Crystal	Space group	Case	Theory	Result
ordered Cd0.5Zn0.5Se0.5Te0.5	#25	+2% isotropic strain within the (001) plane	rev-vdW-DF2	calculated minimum direct energy gap 0.401 eV
ordered IrGe0.5Si0.5	#11	-	GGA-PBEsol	DOS near EF (about ±0.2 eV) 0.507 states/eV per atom